am-InGaZnO4, O atom (bonded to 3 In and 1 Zn; 3.48 Å from the defect) at interstitial H (charge +1; as a hydroxyl; nearest metals Ga at 2.3 Å, Zn at 2.5 Å, Zn at 2.5 Å, In at 2.6 Å and Zn at 2.7 Å) | HSE06 on r2SCAN geometries (remark: such values missed their lab check; a learned potential made the glass) | oxygen-17 quadrupolar coupling C_Q: 1.30 MHz